{"formula": "Au1 C4 Cs3 N4", "sg": "R3c, #161", "xc": "r²SCAN+SOC", "formation energy from the elements [eV/atom]": -0.3}
{"formula": "TiTa2Mn", "sg": "P4/mmm", "xc": "SevenNet-l3i5 (machine-learned potential)", "formation energy from the elements [eV/atom]": -0.1}
{"formula": "scandium aluminum iron oxide (Sc6AlFeO2)", "sg": "Fm-3m, #225", "xc": "HSE06 hybrid DFT", "remark": "doubtful: it includes the strain energy of another functional's geometry", "formation energy from the elements [eV/atom]": -1.4}
{"formula": "Fe1 P1 Te1", "sg": "P2_1/c, #14", "xc": "HSE06 hybrid DFT", "formation energy from the elements [eV/atom]": -0.1}
{"formula": "Ge1 Mg3 Se8 Zn3", "sg": "C2/m, #12", "xc": "GGA-PBEsol", "formation energy from the elements [eV/atom]": -0.7}
{"formula": "manganese iron fluoride (MnFeF6)", "sg": "R-3, #148", "xc": "BLYP", "remark": "not the ground state; doubtful: it includes the strain energy of another functional's geometry", "formation energy from the elements [eV/atom]": -2.5}
{"formula": "V-Nb compound VNb", "sg": "Fd-3m, #227", "xc": "MACE-MPA-0 (machine-learned potential)", "formation energy from the elements [eV/atom]": 0.1}
{"formula": "calcium thorium fluoride (CaThF6)", "sg": "Fm-3m, #225", "xc": "optB86b-vdW", "remark": "doubtful: it includes the strain energy of another functional's geometry", "formation energy from the elements [eV/atom]": -4.1}
{"formula": "gallium nitride (GaN)", "sg": "P4_2/mnm, #136", "xc": "vdW-DF3-opt1", "formation energy from the elements [eV/atom]": -0.6, "expt.": "GaN (P63mc): formation enthalpy = -37.7 kcal/mol (N2 equilibrium pressure)"}
{"formula": "yttrium hafnium zirconium nitride (Y4HfZrN6)", "sg": "C2/m, #12", "xc": "r²SCAN+SOC", "formation energy from the elements [eV/atom]": -2.0}
{"formula": "InAl3N3As", "sg": "Pm", "xc": "SevenNet-l3i5 (machine-learned potential)", "formation energy from the elements [eV/atom]": -0.6}
{"formula": "Mg-Co-Ag compound Mg2CoAg", "sg": "P4/mmm, #123", "xc": "SCAN+rVV10", "remark": "doubtful: a missing or small moment may come from starting with too little spin, or none", "formation energy from the elements [eV/atom]": 0.0}
{"formula": "rubidium potassium sodium iodide (RbK2NaI4)", "sg": "P2/m, #10", "xc": "GGA-PBEsol", "formation energy from the elements [eV/atom]": -1.6}
{"formula": "potassium cadmium indium selenide (KCd2InSe4)", "sg": "I-42m, #121", "xc": "HSE06 hybrid DFT", "remark": "doubtful: it relaxed to a cell whose proportions differ from the given one's by over 8%", "formation energy from the elements [eV/atom]": -0.8}
{"formula": "magnesium mercury zinc telluride (MgHgZn3Te5)", "sg": "R3m, #160", "xc": "GGA-PBEsol", "formation energy from the elements [eV/atom]": -0.4}
{"formula": "Cd2 Ge1 P4 Si1", "sg": "I-4, #82", "xc": "GGA-PBEsol", "formation energy from the elements [eV/atom]": -0.2}
{"formula": "platinum nickel selenide (PtNi3Se6)", "sg": "R3, #146", "xc": "TM", "formation energy from the elements [eV/atom]": -0.3}
{"formula": "scandium gold oxide (ScAuO2)", "sg": "P6_3/mmc, #194", "xc": "r²SCAN+D3(BJ)-ATM", "formation energy from the elements [eV/atom]": -2.5}
{"formula": "hafnium tantalum nitride (HfTaN)", "sg": "Cmmm, #65", "xc": "r2SCAN meta-GGA", "formation energy from the elements [eV/atom]": -1.1}
{"formula": "PdGa2", "sg": "Fm-3m", "xc": "PET-OMAD-S (machine-learned potential)", "formation energy from the elements [eV/atom]": -0.5}
{"formula": "Zr-Pt-Cu compound ZrPt2Cu", "sg": "I4/mmm, #139", "xc": "vdW-DF3-opt2", "formation energy from the elements [eV/atom]": -0.8}
{"formula": "magnesium tantalum oxide (MgTa2O6)", "sg": "Amm2, #38", "xc": "r2SCAN meta-GGA", "formation energy from the elements [eV/atom]": -2.9}
{"formula": "Bi1 In2 N1", "sg": "P4/nmm, #129", "xc": "HSE06 hybrid DFT", "formation energy from the elements [eV/atom]": 0.4}
{"formula": "In5AlN3P3", "sg": "P3m1", "xc": "r²SCAN+SOC", "formation energy from the elements [eV/atom]": -0.2}
{"formula": "W2Ru5Cu", "sg": "Amm2", "xc": "HSE06 hybrid DFT", "remark": "doubtful: it includes the strain energy of another functional's geometry", "formation energy from the elements [eV/atom]": 0.0}
{"formula": "zinc copper arsenide (Zn2CuAs)", "sg": "Fm-3m, #225", "xc": "vdW-DF", "remark": "doubtful: it includes the strain energy of another functional's geometry", "formation energy from the elements [eV/atom]": 0.2}
{"formula": "Cd1 Hg2 S2 Te2 Zn1", "sg": "Amm2, #38", "xc": "MACE-MPA-0 (machine-learned potential)", "formation energy from the elements [eV/atom]": -0.3}
{"formula": "hafnium zirconium molybdenum nitride (Hf3ZrMo2N6)", "sg": "P-6m2, #187", "xc": "DFT-LDA", "remark": "doubtful: it includes the strain energy of another functional's geometry", "formation energy from the elements [eV/atom]": -1.8}
{"formula": "La-Mn-Fe-Sn compound LaMnFeSn2", "sg": "I-4m2, #119", "xc": "PET-OMat-S (machine-learned potential)", "remark": "not the ground state", "formation energy from the elements [eV/atom]": -0.2}
{"formula": "indium aluminum phosphide (InAl3P4)", "sg": "P3m1, #156", "xc": "SG4", "formation energy from the elements [eV/atom]": -0.4}
{"formula": "titanium platinum thallium antimonide (Ti2Pt2TlSb)", "sg": "I-42d, #122", "xc": "DFT-LDA", "formation energy from the elements [eV/atom]": -0.6}
{"formula": "copper gallium germanide (Cu6GaGe)", "sg": "P-6m2, #187", "xc": "r²SCAN-L", "formation energy from the elements [eV/atom]": 0.0}